Computed values

Q: What does r²SCAN shifted to the HSE06 gap give for Na2CdSiS4 (I-4)?
A: The direct optical absorption onset E_onset at 1 μm⁻¹ is 4.16 eV, the calculated excess of the optical onset over the energy gap is 0.35 eV, the direct optical absorption onset E_onset at 10 μm⁻¹ is 4.82 eV, the absorption coefficient at 589 nm from direct transitions is 0.00 per μm and the ideal solar cell efficiency for a 0.5 μm thick absorber with direct absorption only is 0.0 %.

Task: estimate the r²SCAN+rVV10 shifted to the HSE06 gap result for C24H24N10O2Pd (P-1).
Answer: direct optical absorption onset E_onset at 1 μm⁻¹ 3.06 eV, calculated excess of the optical onset over the energy gap 0.12 eV, direct optical absorption onset E_onset at 10 μm⁻¹ 4.04 eV, absorption coefficient at 589 nm from direct transitions 0.00 per μm and ideal solar cell efficiency for a 0.5 μm thick absorber with direct absorption only 3.3 %

Task: estimate the r²SCAN+rVV10 shifted to the HSE06 gap result for ordered RbSr0.5Ca0.5Br3 (P21/c).
Answer: direct optical absorption onset E_onset at 1 μm⁻¹ 5.92 eV, calculated excess of the optical onset over the energy gap 0.03 eV, direct optical absorption onset E_onset at 10 μm⁻¹ 6.55 eV, absorption coefficient at 589 nm from direct transitions 0.00 per μm and ideal solar cell efficiency for a 0.5 μm thick absorber with direct absorption only 0.0 %

Task: estimate the r²SCAN+rVV10 shifted to the HSE06 gap result for the rubidium erbium cadmium bromide RbErCdBr6 (P-31c) (remark: 4f levels left out).
Answer: direct optical absorption onset E_onset at 1 μm⁻¹ 4.75 eV, calculated excess of the optical onset over the energy gap 0.06 eV, direct optical absorption onset E_onset at 10 μm⁻¹ 5.10 eV, absorption coefficient at 589 nm from direct transitions 0.00 per μm and ideal solar cell efficiency for a 0.5 μm thick absorber with direct absorption only 0.0 %

Q: What does r²SCAN shifted to the HSE06 gap give for tetragonal SiS2?
A: The direct optical absorption onset E_onset at 1 μm⁻¹ is 4.49 eV, the calculated excess of the optical onset over the energy gap is 0.29 eV, the direct optical absorption onset E_onset at 10 μm⁻¹ is 4.92 eV, the absorption coefficient at 589 nm from direct transitions is 0.00 per μm and the ideal solar cell efficiency for a 0.5 μm thick absorber with direct absorption only is 0.0 %.

Task: estimate the r²SCAN shifted to the HSE06 gap+SOC result for Cs4AtBr3 (Cmmm).
Answer: direct optical absorption onset E_onset at 1 μm⁻¹ 4.09 eV, calculated excess of the optical onset over the energy gap 0.18 eV, direct optical absorption onset E_onset at 10 μm⁻¹ 4.98 eV, absorption coefficient at 589 nm from direct transitions 0.00 per μm and ideal solar cell efficiency for a 0.5 μm thick absorber with direct absorption only 0.0 %

Task: estimate the r²SCAN shifted to the HSE06 gap result for the lanthanum zirconium fluoride LaZr3F15 (R3m).
Answer: direct optical absorption onset E_onset at 1 μm⁻¹ 8.34 eV, calculated excess of the optical onset over the energy gap 0.05 eV, direct optical absorption onset E_onset at 10 μm⁻¹ 8.52 eV, absorption coefficient at 589 nm from direct transitions 0.00 per μm and ideal solar cell efficiency for a 0.5 μm thick absorber with direct absorption only 0.0 %

Task: estimate the r²SCAN+rVV10 shifted to the HSE06 gap result for Pb2ThCl8 (Cm).
Answer: direct optical absorption onset E_onset at 1 μm⁻¹ 4.78 eV, calculated excess of the optical onset over the energy gap 0.49 eV, direct optical absorption onset E_onset at 10 μm⁻¹ 4.97 eV, absorption coefficient at 589 nm from direct transitions 0.00 per μm and ideal solar cell efficiency for a 0.5 μm thick absorber with direct absorption only 0.0 %